Simulation summary

Mg in place of one Si atom 4.5 Å below the Mo/Si-terminated tetragonal MoSi2(110) surface by rev-vdW-DF2 -> height of Mg above the clean surface's top atoms -4.53 Å, displacement of Mg from the lattice site 0.05 Å, distance from Mg to the nearest Si 2.61 Å, distance from Mg to the nearest Mo 2.68 Å, Bader charge of Mg 1.48 e, largest displacement of a host atom 0.12 Å